Computed values

With hybrid DFT (HSE06), we obtain for Pd1 Pt1 Se4 [P2/m] a theoretical E_gap with SO coupling of 0.00 eV.

With DFT (r2SCAN), we obtain for Al1 Fe2 Hf2 [Cmmm] a theoretical E_gap with SO coupling of 0.00 eV.

With DFT (r2SCAN), we obtain for SrBi2InO6 [R3] a theoretical E_gap with SO coupling of 0.00 eV.

Calculations on Ca2 H6 Pd1 Pt1 [Fm-3m] with hybrid DFT (HSE06) yield a theoretical E_gap with SO coupling of 0.00 eV.

Calculations on Ag8InSn2 [C2/m] with DFT (r2SCAN) yield a theoretical E_gap with SO coupling of 0.00 eV.

Calculations on Cr1 V2 W1 [P4/mmm] with DFT (r2SCAN) yield a theoretical E_gap with SO coupling of 0.00 eV.

With hybrid DFT (HSE06), we obtain for Ge1 Rh8 Sb2 [Immm] a theoretical E_gap with SO coupling of 0.00 eV.

Calculations on NbPt2Se3 [P21/m] with hybrid DFT (HSE06) yield a theoretical E_gap with SO coupling of 0.00 eV.

With hybrid DFT (HSE06), we obtain for La3Y2TaN6 [C2/m] a theoretical E_gap with SO coupling of 0.00 eV.

Calculations on HfTiMoZn [P4mm] with DFT (r2SCAN) yield a theoretical E_gap with SO coupling of 0.00 eV.

Calculations on Cu1 Pt5 Zn6 [Cmmm] with DFT (r2SCAN) yield a theoretical E_gap with SO coupling of 0.00 eV.

Calculations on Ca2 Ir3 Ni1 Sn4 [P-4m2] with DFT (r2SCAN) yield a theoretical E_gap with SO coupling of 0.00 eV.